| Crystal | Space group | Case | Method | Remark | Result | measured |
|---|---|---|---|---|---|---|
| Co-Zn compound Co3Zn4 | I4/mmm, no. 139 | - | r²SCAN | - | formation energy 0.00 eV per atom | - |
| BeAl2Ge2O8 | I4_1/acd, no. 142 | (112) slab | r²SCAN | - | surface energy 1.90 J/m² | - |
| Cu-Zn-Al compound Cu4ZnAl | Amm2, no. 38 | (031) slab | r²SCAN | - | surface energy 1.43 J/m² | - |
| CuCoO2 delafossite | - | - | r²SCAN+U | - | shear modulus 79 GPa; Young's modulus 210 GPa | - |
| magnesium indium selenide (Mg2In2Se5) | R3m, no. 160 | - | r²SCAN+rVV10 | - | calculated band gap 0.92 eV | - |
| In | I4/mmm, no. 139 | (103) slab | r²SCAN | - | surface energy 0.38 J/m² | In (I4/mmm): mean surface energy = 0.674 J/m² (high temperature, near melting point) |
| Lu-Sc-Pd compound LuScPd | Pnma, no. 62 | - | r²SCAN | - | bulk modulus 82 GPa | - |
| Sc-Cu-Al compound Sc2CuAl | Fm-3m, no. 225 | - | r²SCAN | - | bulk modulus 87 GPa | - |
| Fe10Pt17Al3 | P-1 | - | r²SCAN | - | bulk modulus 214 GPa | - |
| copper oxide (Cu5O6) | C2/m, no. 12 | - | r²SCAN+U+rVV10 | - | largest atomic moment 0.61 μB; magnetisation 0.00 T; size of the spin polarisation at Fermi level 0.00 %; lead of parallel spins over the best other order -28 meV per magnetic atom | - |
| osmium beryllium silicide (OsBeSi) | Pnma, no. 62 | - | r²SCAN | - | density 11.02 g/cm³; energy above competing phases 219 meV/atom; cohesive energy 5.82 eV/atom; states at Fermi level 0.24 per eV per atom | - |
| CuPt-ordered In2SbAs | R3m | - | r²SCAN+rVV10 | - | shear modulus 24 GPa; Young's modulus 63 GPa | - |
| Ti2BN | R-3m, no. 166 | - | r²SCAN | - | formation energy -1.43 eV per atom | - |
| magnesium indium selenide (MgIn2Se4) | I-4, no. 82 | Cd_In defect | the study of a defect (r²SCAN+rVV10, along one configuration coordinate) | - | room-temperature width of the acceptor's emission band 0.45 eV; defect's Huang-Rhys factor 45.2 | - |
| ordered Sr0.25Ca0.75HfO3 | Pmc2_1, no. 26 | - | r²SCAN | - | formation energy -3.65 eV per atom | - |
| ordered Cs0.5Na0.5CaReO5 | P4/nmm, no. 129 | - | GGA-PBEsol | - | formation energy -2.21 eV per atom | - |
| Pd-Be-Al compound Pd3BeAl2 | Cmmm, no. 65 | - | GGA-PBEsol | - | density 8.06 g/cm³; states at Fermi level 0.37 per eV per atom | - |
| RbB4CN3 | P-62m, no. 189 | V_N[0] defect | r²SCAN | unsure | change of the net moment by a vacancy 0.00 μB | - |
| hafnium niobium carbide (HfNb2C2) | Immm, no. 71 | V_C[0] defect | r²SCAN | - | change of the net moment by a vacancy 0.00 μB | - |
| Ba2Ti3TaAs4O2 | Cmmm, no. 65 | - | GGA-PBEsol | - | net magnetic moment 0.00 μB per atom | - |
| Be3GePN5 | C2, no. 5 | - | r²SCAN | - | bulk modulus 226 GPa | - |
| InAl3S4 | P63/mmc | - | an optimally tuned hybrid (PBE-based, with a spin-orbit correction) | - | calculated excess of the least direct gap over the band gap, by the optimally tuned hybrid 0.00 eV | - |
| strontium lanthanum oxide (Sr2LaO3) | I4/mmm, no. 139 | - | r²SCAN+rVV10 | - | bulk modulus 110 GPa | - |
| Hf3CuBe5 | Cmc21 | - | r²SCAN | - | density 8.84 g/cm³; cohesive energy 4.83 eV/atom; states at Fermi level 0.573 per eV per atom | - |
| niobium vanadium oxide (Nb3V5O20) | P4, no. 75 | - | r²SCAN+rVV10 | - | net magnetic moment 0.00 μB per atom | - |
| MnP-type ZrTe | Pnma | (101) surface | r²SCAN | - | work function 3.75 eV | - |
| 4H-InN | - | (10-10) slab | r²SCAN+rVV10 | - | surface energy 1.80 J/m² | - |
| zirconium platinum nitride (Zr3Pt2N2) | R-3m, no. 166 | - | r²SCAN | - | shear modulus 67 GPa; Young's modulus 180 GPa | - |
| magnesium tin oxide (MgSn2O3) | Pnma, no. 62 | - | the study of doping limits (r²SCAN, against HSE06's band edges) | - | n-type doping limit below the conduction-band bottom 0.42 eV; p-type doping limit above the valence-band top -0.11 eV; lower doping limit -0.11 eV | - |
| Zr3O3N2 | C2, no. 5 | (22-1) slab | r²SCAN | - | surface energy 1.21 J/m² | - |
| Ta-Nb-Ru compound Ta2NbRu | Fm-3m, no. 225 | - | r²SCAN | - | shear modulus 95 GPa; Young's modulus 252 GPa | - |
| calcium copper oxide (CaCu4O5) | Pmmn, no. 59 | - | r²SCAN+U+rVV10 | - | density 5.78 g/cm³; energy above competing phases 69 meV/atom | - |